DFT results

| Formula | Space group | Theory | avg. Bader charge (Ag) [e] | avg. Bader charge (Cl) [e] | avg. Bader charge (F) [e] |
|---|---|---|---|---|---|
| tetragonal Ag5ClF4 | #87 | DFT-r2SCAN | 0.72 | -0.56 | -0.76 |